{"formula": "BCl3 adsorbed on α-cristobalite SiO2(101) with 2.4 × 10¹⁴ OSiMe3 and 2.4 × 10¹⁴ OH per cm²", "case": "intact molecule, surface coverage 0.61 nm^-2", "xc": "RPA@PBEsol//r2SCAN+rVV10", "remark": "not checked against measurements; distant slab atoms move, so it may depend on the cell's size; one of several forms of this termination; at best metastable, as a reacted form is lower in r2SCAN+rVV10", "adsorption energy (negative if bound) [eV]": -0.32}
{"formula": "Pb(C6H5N3)(H2O)4²⁺ (aq)", "case": "roughly square pyramidal, singlet, ligand bound by 1 ring N, protonated at ring N; ligand, in any protonation state: benzotriazole", "xc": "B3LYP-D4/C-PCM with no outer waters", "highest harmonic vibrational frequency [cm⁻¹]": 3834}
{"formula": "Si•(Si₂Ge) dangling bond near the HfO2/SiO2/Si0.5Ge0.5(001) interface with the Si0.5Ge0.5 held to the Si in-plane lattice", "case": "0.6 Å into the Si0.5Ge0.5 from interface 4, the lower (001) face of Si0.5Ge0.5 against SiO2, total charge 0, reaction: Si• + H2 → Si-H + H", "xc": "LC-ωPBE + transition-state theory with a kT/h prefactor", "remark": "one path at one site in one model; the released atom ends up bonded, not free; more than one step, with one saddle converged; the same calculation in HSE06 missed its lab check", "log10(k_forward [s⁻¹]), ZPE included, at 125 °C": 1.7, "log10(k_forward [s⁻¹]), ZPE included, at 400 °C": 6.5}
{"formula": "amorphous phase of In-Ga-Zn-O with 1:2:1 cation stoichiometry", "case": "O atom (bonded to 3 Ga; 3.50 Å from the defect) at an O vacancy (charge +2; the missing O was bonded to 2 Ga and 1 Zn; nearest metals Zn at 2.2 Å, Ga at 2.3 Å, Ga at 2.6 Å, Zn at 3.3 Å and Zn at 3.5 Å)", "xc": "r²SCAN", "remark": "not checked against measurements; a learned potential made the glass; without the cell's charged background, about 0.2 eV higher per unit of positive charge; with the core hole its sign may differ", "initial-state O 1s binding energy relative to the average for oxygen in the defect-free film [eV]": 0.01, "initial-state ΔBE(O 1s) vs. the same atom without the defect [eV]": -0.23}